Computed values

Q: What does PBEsol give for Cs2PbSnBr6 [Fm-3m] (+1.6% uniaxial strain along [001], other dimensions held)?
A: The hole mass (harmonic mean over directions) is 0.083 m_e, the energy relative to the unstrained cell is 1.513 meV/atom and the uniaxial stress, positive in tension is 0.780 GPa.

Task: estimate the PBEsol result for Ti2VCu3 [P3m1] (at 15 GPa).
Answer: volume 12.2 Å³/atom

Task: estimate the PBE result for ScInAl2N4 (scandium indium aluminum nitride) [Pm, monoclinic] (uniaxially strained by +2.4% along [010]).
Answer: lattice constant a 5.161 Å, lattice constant b 3.394 Å, lattice constant c 5.873 Å, density 4.354 g/cm³, mean distance to the nearest neighbour 1.959 Å and shortest distance from N to its first shell of neighbours 1.890 Å

Q: What does PBE give for TiTaAlC (titanium tantalum aluminum carbide) [P63mc, hexagonal] (remark: doubtful)?
A: The energy relative to the P-3m1 order with 0% unlike pairs is -32.11 meV/atom.